Simulation summary

According to LDA, the gallium aluminum indium antimonide Ga4Al3InSb8 (R3m) has an energy of mixing from GaAlSb2 and GaInSb2 in the R3m structure of 1.883 meV/atom.

At the HSE06 level, the gallium aluminum indium antimonide Ga2AlInSb4 (Pm) (remark: doubtful: it includes the strain energy of another functional's geometry) shows an energy of mixing from GaAlSb2 and GaInSb2 in the R3m structure of 2.527 meV/atom.